Calculated properties

- ordered HfS0.5Se1.5 (#156): PBE+D3(BJ) energy measured from that of the P-3m1 ordering with an unlike-pair fraction of 25% -0.111 meV atom⁻¹
- NbMoN2 (#58): PET-OMAD-S (machine-learned potential) energy measured from that of the P-3m1 ordering with an unlike-pair fraction of 25% -28.07 meV atom⁻¹
- ordered Hf0.25Zr0.75N (#164), P-3m1 chemical order, 12% hetero-pairs: LDA (remark: doubtful: it includes the strain energy of another functional's geometry) energy measured from that of the P-3m1 ordering with an unlike-pair fraction of 25% 0.361 meV atom⁻¹
- PtSSe (#164), P-3m1 chemical order, 12% hetero-pairs: r²SCAN (remark: doubtful: it includes the strain energy of another functional's geometry) energy measured from that of the P-3m1 ordering with an unlike-pair fraction of 25% -2.701 meV atom⁻¹